Calculated properties

Formula & Space group & Case & Functional & Result \\
\hline
AgGaTe1.25S0.75 & I-42d, tetragonal & randomly substituted solid solution & r2SCAN+rVV10 & mean nearest neighbour distances (Ag–Te) 2.78 Å; mean nearest neighbour distances (Ag–S) 2.56 Å; mean nearest neighbour distances (Ga–Te) 2.61 Å; mean nearest neighbour distances (Ga–S) 2.32 Å \\
Zr0.75Ti0.25O2 & P21/c, monoclinic & randomly substituted solid solution & r²SCAN & mean nearest neighbour distances (Zr–O) 2.15 Å; mean nearest neighbour distances (Ti–O) 2.09 Å \\
La0.5Y0.5NbO4 & C2/c, monoclinic & randomly substituted solid solution & r²SCAN & mean nearest neighbour distances (La–O) 2.48 Å; mean nearest neighbour distances (Y–O) 2.38 Å \\
LaIn0.125Sc0.875O3 & Pnma, orthorhombic & randomly substituted solid solution & r²SCAN & mean nearest neighbour distances (In–O) 2.16 Å; mean nearest neighbour distances (Sc–O) 2.11 Å \\
LaV0.625Sc0.375O3 & P21/c, monoclinic & randomly substituted solid solution & r2SCAN+U & mean nearest neighbour distances (V–O) 2.03 Å; mean nearest neighbour distances (Sc–O) 2.08 Å \\
Sn0.738Zr0.262O2 & P42/mnm, tetragonal & randomly substituted solid solution & r²SCAN & mean nearest neighbour distances (Sn–O) 2.07 Å; mean nearest neighbour distances (Zr–O) 2.10 Å \\
Gd2Ti1.5Ru0.5O7 & Fd-3m, cubic & randomly substituted solid solution & r²SCAN & mean nearest neighbour distances (Ti–O) 1.97 Å; mean nearest neighbour distances (Ru–O) 2.00 Å \\
LaV0.5Fe0.5O3 & P21/c & random alloy & r2SCAN+U & mean nearest neighbour distances (V–O) 2.01 Å; mean nearest neighbour distances (Fe–O) 2.02 Å \\
GeSeS & Fdd2, orthorhombic & randomly substituted solid solution & r2SCAN+rVV10 & mean nearest neighbour distances (Ge–Se) 2.36 Å; mean nearest neighbour distances (Ge–S) 2.23 Å \\
Ge0.875Zn0.125Se & Pnma, orthorhombic & randomly substituted solid solution & r2SCAN+rVV10 & mean nearest neighbour distances (Ge–Se) 2.56 Å; mean nearest neighbour distances (Zn–Se) 2.38 Å \\
Sc0.233Y0.767S & Fm-3m & random alloy & r²SCAN & mean nearest neighbour distances (Sc–S) 2.67 Å; mean nearest neighbour distances (Y–S) 2.75 Å \\
MoSTe & P63/mmc, hexagonal & randomly substituted solid solution & r2SCAN+rVV10 & mean nearest neighbour distances (Mo–S) 2.41 Å; mean nearest neighbour distances (Mo–Te) 2.71 Å \\